DFT results

According to HSE06 + transition-state theory with a kT/h prefactor, DB_In (back bonds to 2 P + 1 O) near the HfO2/InP interface on the In-terminated (001) face of InP (0.9 Å into the InP from interface 2, the lower cation-terminated (001) face of InP against HfO2, total charge +1, reaction: In-H + H on an anion → bare In + H2) (remark: one path at one site in one model; not checked against measurements) has a log10(k_rev/s⁻¹) with zero-point energy correction at 125 °C of 3.7 and a log10(k_rev/s⁻¹) with zero-point energy correction at 400 °C of 7.7. According to ωB97X-D3(BJ), gaseous IrH(NH2)Cl(CO)3 has a permanent electric dipole moment (μ) of 4.16 D. According to r²SCAN+rVV10 on rescaled rev-vdW-DF2 geometries, Si in place of one Rh atom 4.0 Å below the Rh(110) surface (remark: the same calculation in rev-vdW-DF2 missed its lab check on pure metals) has a substitutional energy of Si at the Rh site (μ_Si and μ_Rh from the pure solids) of -1.50 eV and a segregation energy E_seg with respect to the same type of site at a depth of 5.2 Å (negative if this site is favoured) of -0.04 eV. At the r²SCAN+rVV10 level, rutile TiO2 with 2 Al for Ti and 1 O vacancy in 16 formula units (lowest arrangement found, (001) film at +1% biaxial strain, space group Cm) (remark: not checked against measurements; the rutile cell can't hold a distortion that may lower it) shows an oxygen character of the valence-band-edge states of 0.97, a fraction of Ti character at the bottom of the conduction band of 0.95 and a fraction of O character at the bottom of the conduction band of 0.05. According to rev-vdW-DF2//r²SCAN+rVV10, tricarbonyl(trimethylenemethane)ruthenium adsorbed on a full inhibitor layer of (dimethylamino)dimethyl(3,3,3-trifluoropropyl)silane (bound by SiMe2(C2H4CF3)(NMe2) + H* → SiC5H10F3* + C2H7N; 0.7 per nm²) on model SiOCH: methylated a-SiO2, 2.8 Si-CH3 nm⁻², 1.4 OH nm⁻² (1.45 nm² cell) (remark: not checked against measurements; one patch of a glass that a learned potential made; the slab may have a lower form) has a non-dissociative adsorption energy (negative if bound) of -0.53 eV. According to DD-r²SCAN, a missing N atom neighboring a missing Si atom in β-Si3N4 (on the N site with 3 Si neighbours at a mean 1.73 Å, net spin 1 μB at charge 0 and 0 μB at charge -1, in a metastable form at charge -1) (remark: such values missed their lab check) has an E_rel (q = 0, from the q = -1 geometry) of 0.88 eV, an electron–phonon coupling strength (Huang–Rhys factor) in charge state 0, from the geometry of charge state -1 of 13, an effective harmonic phonon energy of the q = 0 potential energy curve in the 0/-1 configuration coordinate diagram of 57 meV, an E_rel (q = -1, from the q = 0 geometry) of 1.00 eV, an electron–phonon coupling strength (Huang–Rhys factor) in charge state -1, from the geometry of charge state 0 of 15 and an effective harmonic phonon energy of the q = -1 potential energy curve in the 0/-1 configuration coordinate diagram of 61 meV. At the r²SCAN+rVV10 level, a substrate-free (010) film of beta-Ga2O3 (C2/m) made up of 10 cationic layers (indexed on a 12.2 × 3.0 × 5.8 Å cell, with 3 × (O replaced by 2 F) on each face per 69 Å² cell) (remark: not checked against measurements) shows an average surface M–O_3c bond length of 1.92 Å and an avg. Bader charge of surface O (CN = 3) of -1.28 e. At the LAK on r²SCAN geometries level, an In atom (bonded to 5 O; to 6 O without the defect; 2.83 Å from the defect) at an O vacancy holding two H (charge +2; as one H on metal and a hydroxyl; the missing O was bonded to 3 In and 1 Zn; nearest metals In at 1.9 Å, In at 2.3 Å, Zn at 2.6 Å, In at 2.8 Å and In at 3.4 Å) in non-crystalline In–Ga–Zn oxide with [In]:[Ga]:[Zn] = 10:1:1 (remark: such values missed their lab check, which had only other elements; a learned potential made the glass) shows an indium-115 quadrupolar coupling C_Q of -298 MHz. At the DD-RSH-CAM level, Hf at the Ca position in CaF2 in Fm-3m shows a zero-phonon energy for hole capture at a centre of charge +1 of 9.80 eV, a reorganisation energy λ for hole capture by a centre of charge +1 of 1.67 eV, a mean energy of the phonons coupled to hole capture by a centre of charge +1 of 57 meV, a lower-bound Huang-Rhys factor for capture of a hole by the defect with charge +1 of 29.4, a ΔEb (classical, nonradiative hole capture, q = +1) of 9.87 eV and a PL peak position for radiative hole capture by the +1 charge state of 8.12 eV. At the DFT (r2SCAN) level, an O atom (bonded to 1 In, 2 Ga and 1 Zn; 3.65 Å from the defect) at an O vacancy (charge +2; the missing O was bonded to 1 Ga and 3 Zn; nearest metals Zn at 2.1 Å, Zn at 2.4 Å, Ga at 2.5 Å, Ga at 2.9 Å and Zn at 3.2 Å) in non-crystalline In–Ga–Zn oxide with [In]:[Ga]:[Zn] = 1:3:6 (remark: not checked against measurements; a learned potential made the glass; the structure isn't a minimum in HSE06; includes a lasting rearrangement of the glass; without the cell's charged background, about 0.2 eV higher per unit of positive charge; with the core hole its sign may differ) shows an initial-state ΔBE(O 1s) vs. the O mean in the defect-free film of 0.78 eV and an initial-state ΔBE(O 1s) vs. the same atom without the defect of 0.21 eV. According to r²SCAN-D4//ωB97X-D3(BJ), gaseous Ni(N(CH3)2)Cp (remark: the singlet is spin-contaminated, so the true gap may be twice this) has a ΔEST (singlet minus triplet) of 28.3 kJ/mol. At the PBEsol + dilute-defect thermodynamics with r²SCAN vibrations level, Pt on the Si site in Pt2Si in I4/mmm (remark: not checked against measurements) shows a log10 of the equilibrium defect concentration per lattice site at 400 °C in the stoichiometric crystal of -19.8, a log₁₀ of the thermal-equilibrium defect concentration per lattice site at 400 °C for an 0.2 at.% Pt excess of -8.2 and a log₁₀ of the thermal-equilibrium defect concentration per lattice site at 400 °C for an 0.2 at.% Si excess of -36.9.